compound	system	functional	calculated electronic band gap [eV]	expt.
rutile titania	under biaxial strain of -0.5% in the (001) plane	HSE06 hybrid DFT	3.4	unstrained TiO2 (rutile, P42/mnm): band gap 3.0 eV (direct)